Relaxed structures from a DFT study of CCHCHCHCCHCHC adsorbed on Rh(111) precovered with 6.0 O per nm²

They can include metastable forms and reference structures, such as a clean host or a free molecule. Learned potentials proposed many of the starting structures, and made any amorphous part.

A slab (C8H5O6Rh64), relaxed in rev-vdW-DF2 with the first 32 atoms held:
83
Lattice="10.7803 0 0 -5.3901 9.336 0 0 0 22.5" pbc="T T F"
Rh 0 1.556 6
Rh 2.695 1.556 6
Rh 5.39 1.556 6
Rh 8.085 1.556 6
Rh -1.347 3.89 6
Rh 1.347 3.89 6
Rh 4.043 3.89 6
Rh 6.738 3.89 6
Rh -2.695 6.224 6
Rh 0 6.224 6
Rh 2.695 6.224 6
Rh 5.39 6.224 6
Rh -4.043 8.558 6
Rh -1.348 8.558 6
Rh 1.348 8.558 6
Rh 4.043 8.558 6
Rh 1.347 0.778 8.2
Rh 4.043 0.778 8.2
Rh 6.738 0.778 8.2
Rh 9.433 0.778 8.2
Rh 0 3.112 8.2
Rh 2.695 3.112 8.2
Rh 5.39 3.112 8.2
Rh 8.085 3.112 8.2
Rh -1.347 5.446 8.2
Rh 1.347 5.446 8.2
Rh 4.043 5.446 8.2
Rh 6.738 5.446 8.2
Rh -2.695 7.78 8.2
Rh 0 7.78 8.2
Rh 2.695 7.78 8.2
Rh 5.39 7.78 8.2
Rh 2.711 0.005 10.37
Rh 5.4 0.013 10.362
Rh -1.341 2.326 10.383
Rh 1.35 2.349 10.37
Rh 4.047 2.328 10.399
Rh 6.733 2.364 10.366
Rh -0.001 4.658 10.418
Rh 2.697 4.675 10.386
Rh 5.383 4.66 10.368
Rh 8.082 4.668 10.371
Rh -4.037 7.001 10.378
Rh -1.34 6.991 10.37
Rh 1.344 7.011 10.363
Rh 4.035 6.991 10.356
Rh 2.691 9.335 10.356
Rh 5.38 9.326 10.357
Rh 4.042 8.545 12.529
Rh -4.046 8.584 12.533
Rh 5.406 1.587 12.571
Rh 8.058 1.56 12.578
Rh -2.693 6.299 12.566
Rh 5.407 6.309 12.557
Rh -1.353 8.571 12.553
Rh -0.003 1.528 12.651
Rh 2.744 1.494 12.654
Rh -1.384 3.919 12.718
Rh 1.359 3.888 12.653
Rh 4.102 3.905 12.711
Rh 6.797 3.946 12.749
Rh -0.046 6.219 12.654
Rh 2.704 6.252 12.684
Rh 1.351 8.59 12.986
C 9.458 2.269 13.847
O 1.352 0.66 13.906
O 6.657 0.988 13.949
O 2.738 3.068 13.878
C 5.403 4.754 13.869
O 1.311 5.431 13.876
O -0.22 7.774 13.937
O 2.928 7.788 13.954
C 8.148 4.383 14.346
C -2.717 5.819 14.669
C 5.538 5.885 14.724
C 6.829 6.468 14.929
H -1.832 6.278 15.129
C 9.033 2.33 15.213
H 4.673 6.3 15.251
H -3.916 7.456 15.4
C 8.299 3.451 15.454
H 9.219 1.522 15.924
H 7.847 3.677 16.426
